When Hf$_{2}$Sc$_{2}$IrNi$_{2}$Zn (R$\bar{3}$m) (2 + 2 superlattice) is calculated with PBEsol, the volume is 16.4 Å³/atom.
We ran PET-MAD-S 1.6 (machine-learned potential) on MgCdAt$_{4}$ (I$\bar{4}$) (1 + 1 superlattice) (remark: doubtful: it relaxed to a cell whose proportions differ from the given one's by over 8%) and found that its volume is 44.2 Å³/atom.
When LiCuAl2Se2S2 (P-4) (2 + 2 superlattice) is calculated with PET-OMat-S (machine-learned potential), the volume is 20.9 Å³/atom.
We ran PET-OMAD-S (machine-learned potential) on MgAl$_{2}$Se$_{4}$ (P$\bar{4}$2m) and found that its volume is 24.8 Å³/atom.